With PET-OMAD-S (machine-learned potential), we obtain for tetragonal platinous oxide (remark: without LO-TO splitting) a maximum zone-center phonon frequency (no LO-TO splitting) of 632 cm⁻¹. Measurements on it find a highest zone-centre phonon of 657 cm⁻¹ (B1g, highest of Raman-active modes only, Raman scattering).
With DFT-PBEsol, we obtain for the niobium cobalt silicide NbCoSi (F-43m, cubic) (ε_[111] = +3%, uniaxial) (remark: without LO-TO splitting) a maximum zone-center phonon frequency (no LO-TO splitting) of 338 cm⁻¹.
Calculations on LaBiCu2O2Te2 (P4mm, tetragonal) with MACE-MPA-0 (machine-learned potential) (remark: without LO-TO splitting) yield a maximum zone-center phonon frequency (no LO-TO splitting) of 342 cm⁻¹.
Calculations on Ag2GeTe2Se (Cmc21, orthorhombic) with MACE-MPA-0 (machine-learned potential) (remark: without LO-TO splitting) yield a maximum zone-center phonon frequency (no LO-TO splitting) of 202 cm⁻¹.
Calculations on RbTaF6 (Fm-3m) (+3% uniaxial strain along [111]) with DFT-PBEsol (remark: without LO-TO splitting) yield a maximum zone-center phonon frequency (no LO-TO splitting) of 680 cm⁻¹.
With DFT-r2SCAN, we obtain for intermetallic NbCo4Ga (F-43m, cubic) (remark: without LO-TO splitting) a maximum zone-center phonon frequency (no LO-TO splitting) of 403 cm⁻¹.
Calculations on the zirconium palladium antimonide Zr2PdSb3 (P-4m2, tetragonal) (under biaxial strain of +3% in the (001) plane) with PET-OMat-S (machine-learned potential) (remark: without LO-TO splitting) yield a maximum zone-center phonon frequency (no LO-TO splitting) of 180 cm⁻¹.
With PET-OMat-S (machine-learned potential), we obtain for GaB3As2BiSb (Cm, monoclinic) (remark: without LO-TO splitting) a maximum zone-center phonon frequency (no LO-TO splitting) of 609 cm⁻¹.